We ran r2SCAN+rVV10 on h-BN-like bulk Al0.75Sc0.25N (layers kept flat) with 2.08% cation-site Hf and 2.08% anion-site C substitution (stress-free, one quasi-random Al35Sc12HfCN47 cell) and found that its Bader charge of Al (average) is 2.51 e, its Bader charge of Sc (average) is 1.88 e, its Bader charge of Hf (average) is 2.29 e, its Bader charge of N (average) is -2.34 e and its Bader charge of C (average) is -2.91 e. When layered hexagonal (held flat) AlN with Y on 33.3% of the cation sites (clamped to the wurtzite phase's (0001) plane at 0% biaxial strain, one quasi-random Al32Y16N48 cell) is calculated with r2SCAN+rVV10, the Bader charge of Al (average) is 2.49 e, the Bader charge of Y (average) is 1.95 e and the Bader charge of N (average) is -2.31 e. We ran r2SCAN+rVV10 on Al0.75Sc0.25N in the zinc blende structure with beryllium occupying 2.08% of the cation sites and oxygen 2.08% of the anion sites (stress-free, one quasi-random Al35Sc12BeN47O cell) and found that its Bader charge of Al (average) is 2.49 e, its Bader charge of Sc (average) is 1.87 e, its Bader charge of Be (average) is 1.73 e, its Bader charge of N (average) is -2.33 e and its Bader charge of O (average) is -1.66 e. When boron and gadolinium co-doped AlN, rocksalt phase, at 8.33% and 8.33% of the cation sites, respectively (stress-free, one quasi-random Al40B4Gd4N48 cell) is calculated with r2SCAN+rVV10, the Bader charge of Al (average) is 2.52 e, the Bader charge of Gd (average) is 1.90 e, the Bader charge of B (average) is 2.25 e and the Bader charge of N (average) is -2.45 e. We ran r2SCAN+rVV10 on planar-constrained hexagonal h-AlN with 16.7% of the cations replaced by Zn and 16.7% by Ti (clamped to the wurtzite phase's (0001) plane at +2% biaxial strain, one quasi-random Al32Zn8Ti8N48 cell) and found that its Bader charge of Al (average) is 2.52 e, its Bader charge of Zn (average) is 1.15 e, its Bader charge of Ti (average) is 2.04 e and its Bader charge of N (average) is -2.21 e. We ran r2SCAN+rVV10 on calcium and zirconium co-doped Al0.75Sc0.25N, rocksalt phase, at 8.33% and 8.33% of the cation sites, respectively (stress-free, one quasi-random Al28Sc12Zr4Ca4N48 cell) and found that its Bader charge of Al (average) is 2.51 e, its Bader charge of Sc (average) is 1.89 e, its Bader charge of Ca (average) is 1.38 e, its Bader charge of Zr (average) is 2.35 e and its Bader charge of N (average) is -2.25 e. We ran r2SCAN+rVV10 on planar-constrained hexagonal h-AlN with 16.7% of the cations replaced by Ca and 16.7% by Si (clamped to the wurtzite phase's (0001) plane at +3% biaxial strain, one quasi-random Al32Ca8Si8N48 cell) and found that its Bader charge of Al (average) is 2.51 e, its Bader charge of Ca (average) is 1.39 e, its Bader charge of Si (average) is 3.10 e and its Bader charge of N (average) is -2.42 e. When h-BN-like bulk Al0.75Sc0.25N (layers kept flat) with 8.33% cation-site Be and 8.33% anion-site O substitution (stress-free, one quasi-random Al32Sc12Be4N44O4 cell) is calculated with r2SCAN+rVV10, the Bader charge of Al (average) is 2.52 e, the Bader charge of Be (average) is 1.75 e, the Bader charge of Sc (average) is 1.89 e, the Bader charge of N (average) is -2.35 e and the Bader charge of O (average) is -1.68 e. We ran r2SCAN+rVV10 on aluminum and tungsten co-doped HfO2, monoclinic P21/c polymorph, 12.5% and 6.25% of cation sites respectively (stress-free, one quasi-random Hf26Al4W2O64 cell) and found that its Bader charge of Al (average) is 2.59 e, its Bader charge of Hf (average) is 2.72 e, its Bader charge of W (average) is 3.12 e and its Bader charge of O (average) is -1.37 e. When tetragonal (P42/nmc) Hf0.5Zr0.5O2 with Al on 6.25% of the cation sites and Cl on 3.12% of the anion sites (stress-free, one quasi-random Hf15Zr15Al2O62Cl2 cell) is calculated with r2SCAN+rVV10, the Bader charge of Al (average) is 2.57 e, the Bader charge of Hf (average) is 2.73 e, the Bader charge of Zr (average) is 2.69 e, the Bader charge of O (average) is -1.37 e and the Bader charge of Cl (average) is -0.76 e. We ran r2SCAN+rVV10 on zb-AlN:Be,Ti with Be on 25% and Ti on 25% of cation sites (stress-free, one quasi-random Al24Be12Ti12N48 cell) and found that its Bader charge of Al (average) is 2.49 e, its Bader charge of Ti (average) is 2.01 e, its Bader charge of Be (average) is 1.73 e and its Bader charge of N (average) is -2.18 e.